Simulation summary

TlSbO₃ (space group No. 148)
functional: derived from G0W0 from r²SCAN (with r²SCAN's spin-orbit coupling added)
calculated distance of the quasiparticle gap (G₀W₀ with SOC) from 2.3 eV: 2.14 eV

Nb4CoZn (space group P4/mcc)
functional: linear response in r²SCAN
EPC constant λ calculated with r2SCAN: 0.73